Simulation summary

## InAgPtRh (space group F-43m)
DFT-r2SCAN results
N(EF): 0.20 per eV per atom

## Ga3MgSc5 (space group P63/mcm)
DFT-r2SCAN results
N(EF): 0.54 per eV per atom

## YHfRh2 (space group P4/mmm)
DFT-r2SCAN results
N(EF): 0.64 per eV per atom

## NiSnSb (space group Pmn21)
DFT-r2SCAN results
N(EF): 0.29 per eV per atom